{"compound": "K2Mn2TeO6", "space_group": "C2/m", "method": "r2SCAN+U", "density [g/cm3]": 4.21}
{"compound": "K2LiScSb2", "space_group": "Ibam", "method": "PBE", "density [g/cm3]": 3.14, "cohesive energy per atom [eV/atom]": 2.85}
{"compound": "Sr2FeWO6", "space_group": "P1", "method": "r2SCAN+U", "density [g/cm3]": 6.70, "decomposition energy (negative if stable) [meV/atom]": 71}
{"compound": "PTeO3F3", "space_group": "Cc", "method": "DD-r2SCANH with spin-orbit coupling", "difference between the lowest direct and fundamental band gaps (E_dir − E_g) in DD-r2SCANH [eV]": 0.08}